Simulation summary

| crystal | case | method | d_Ge-Si (new bond, final state) [angstrom] | d_H-Si (new bond, final state) [angstrom] |
|---|---|---|---|---|
| H/Si(110) surface, H-covered everywhere but the reaction site | reaction GeH4(g) → GeH3* + H* (dissociative adsorption) at two bonded surface atoms (bare Si and bare Si), 1.25 nm² surface cell | r²SCAN+rVV10 | 2.39 | 1.50 |